layered hexagonal (held flat) ZnO with Cd on 8.33% of the cation sites, clamped to the wurtzite phase's (0001) plane at 0% biaxial strain, one quasi-random Zn44Cd4O48 cell by PBEsol (remark: not checked against measurements) => energy difference from the wurtzite film, E − E_film(wurtzite) 241.4 meV per formula unit
layered hexagonal AlN co-doped with 8.33 cat% Ca and 8.33 cat% Zr, held flat, wz (0001) in-plane lattice, ε_∥ = +2%, 1 SQS, Al40Ca4Zr4N48 by r²SCAN (remark: not checked against measurements) => energy difference from the wurtzite film, E − E_film(wurtzite) 244.8 meV per formula unit
layered hexagonal AlN co-doped with 16.7 cat% Ca and 16.7 cat% Si, held flat, wz (0001) in-plane lattice, ε_∥ = -1%, 1 SQS, Al32Ca8Si8N48 by LDA (remark: not checked against measurements) => energy difference from the wurtzite film, E − E_film(wurtzite) 509.9 meV per formula unit
layered hexagonal (held flat) GaN with Mg on 16.7% of the cation sites and Ti on 16.7% of the cation sites, clamped to the wurtzite phase's (0001) plane at 0% biaxial strain, one quasi-random Ga32Mg8Ti8N48 cell by r²SCAN (remark: not checked against measurements) => energy difference from the wurtzite film, E − E_film(wurtzite) 375.5 meV per formula unit
layered hexagonal (held flat) GaN with Mg on 16.7% of the cation sites and Si on 16.7% of the cation sites, clamped to the wurtzite phase's (0001) plane at +2% biaxial strain, one quasi-random Ga32Mg8Si8N48 cell by r²SCAN+rVV10 (remark: not checked against measurements) => energy difference from the wurtzite film, E − E_film(wurtzite) 431.5 meV per formula unit
calcium-doped ZnO, hexagonal BN-like polymorph with planarity enforced, 25% cation-site doping, wz (0001) in-plane lattice, ε_∥ = +2%, 1 SQS, Zn36Ca12O48 by LDA (remark: not checked against measurements) => energy difference from the wurtzite film, E − E_film(wurtzite) 101.0 meV per formula unit